Simulation summary

cubic Na<sub>2</sub>TiTeO<sub>6</sub> [Fm-3m] by r2SCAN+rVV10 → energy of formation -2.14 eV per atom
orthorhombic VNiP (vanadium nickel phosphide) [Pnma] by r²SCAN → energy of formation -0.83 eV per atom